DFT results

Fe3Si4 (010) surface (C2/m), 5.4 Å thick film by PBEsol → vacuum work function 4.73 eV
PtSbSe (010) surface (Pmn21), 15.5 Å thick film by r²SCAN → vacuum work function 4.39 eV
TiW3 (Fm-3m), (110) surface, 11.1 Å film by mBEEF → vacuum work function 4.74 eV
Nb3Ge2 (100) surface (P4/mbm), 10.2 Å thick film by r²SCAN+D3(BJ) → vacuum work function 4.27 eV
Ti4SnTe8 (001) surface (F-43m), 16.9 Å thick film by r²SCAN (remark: doubtful) → vacuum work function 4.83 eV
WReSe2S2, sheet by LDA (remark: doubtful) → vacuum work function 4.41 eV
ScCo (Pm-3m), (110) surface, 8.7 Å film by r²SCAN+rVV10 (remark: doubtful) → vacuum work function 4.22 eV
Ir4PtAl5 (110) surface (P4/mmm), 8.3 Å thick film by LDA → vacuum work function 5.13 eV
ZrPt4Pd (010) surface (Cmcm), 11.9 Å thick film by r²SCAN+SOC → vacuum work function 4.74 eV
CaMg2Cu4, (100)-oriented slab, about 8 Å thick, orientation given in the ordered crystal's axes, with nickel in place of the outermost copper by PBEsol → vacuum work function 3.93 eV
AgSb2F12 (P-1), two-dimensional crystal, 1-layer slab by HSE06+D3(BJ) → vacuum work function 10.25 eV
ordered Zr0.5Ti0.5SeTe, two-dimensional crystal by r²SCAN → vacuum work function 5.16 eV
IrCo8 (001) surface (I4/mmm), 3.5 Å thick film by r²SCAN → vacuum work function 4.59 eV
SrCaAuAl (010) surface (Amm2), 4.4 Å thick film by PBEsol → vacuum work function 2.38 eV
MgGa2Al2 (100) surface (I4/mmm), 4.1 Å thick film by rMS-RPBEl → vacuum work function 4.01 eV
NbTi2C3 (10-10) surface (P-3m1), 10.7 Å thick film by LDA → vacuum work function 4.24 eV
SrAl2H2, (11-20) film, about 14 Å thick, with O for the outermost H by PBEsol → vacuum work function 3.83 eV
ScPtGe (001) surface (Pnma), 7.4 Å thick film by r²SCAN+SOC → vacuum work function 3.55 eV
Cu2PSe4 (101) surface (I-42m), 14.5 Å thick film by HSE06 → vacuum work function 5.83 eV
Au5Cu2 (C2/c), (100) surface, 12.6 Å film by r²SCAN → vacuum work function 4.79 eV
TiPt2Al, (110) film, about 8 Å thick, with Ga for the outermost Al by HSE12s (remark: doubtful) → vacuum work function 4.41 eV
CaRh2GaSi (100) surface (I4mm), 6.2 Å thick film by HSE06 → vacuum work function 3.97 eV
MnPt7Si2 (100) surface (I4/mmm), 5.9 Å thick film by r²SCAN (remark: not the ground state) → vacuum work function 5.08 eV
Ni5GaSe2, neutral Se vacancy in a sheet, supercell size: 32 atoms by HSE06 (remark: doubtful) → vacuum work function 5.20 eV
Rb2MnCu2Te4 (001) surface (C2/m), 9.6 Å thick film by PBEsol → vacuum work function 3.93 eV
VSn2Se6 (R-3), sheet, 1 layer by r²SCAN (remark: not the ground state; doubtful) → vacuum work function 5.95 eV
TbTiSi (100) surface (P4/nmm), 6.0 Å thick film by PBEsol → vacuum work function 3.55 eV
NiFe2Se4, (001)-oriented slab, roughly 10 angstroms thick by r²SCAN (remark: doubtful) → vacuum work function 5.11 eV
W6Ni7 (10-11) surface (R-3m), 8.0 Å thick film by PBEsol → vacuum work function 4.66 eV
LaCu2, (110)-oriented slab, roughly 13 angstroms thick by vdW-DF-cx → vacuum work function 2.73 eV
Nb2WSi2 (101) surface (P4/mbm), 9.3 Å thick film by PBEsol → vacuum work function 4.06 eV
SnTe3 (P4/mmm), (110) surface, 12.6 Å film by r²SCAN+rVV10 (remark: doubtful) → vacuum work function 4.56 eV